Computed values

B_Si defect near the polar-face SiO2/4H-SiC interface, 1.5 Å deep in 4H-SiC from interface 2, SiO2 on the (000-1) C face, 4-fold C-coordinated site; HSE06 (remark: one site in one model; this method missed its lab check); optical transition level for charge +1 → 0 above EV of 4H-SiC 1.50 eV; Franck-Condon relaxation energy in charge state 0 after the vertical transition from +1 0.78 eV; optical transition level for charge 0 → +1 above EV of 4H-SiC 0.06 eV; Franck-Condon relaxation energy in charge state +1 after the vertical transition from 0 0.65 eV; offset ΔQ of the potential energy minima in the configuration coordinate diagram, +1/0 1.7 amu^½ Å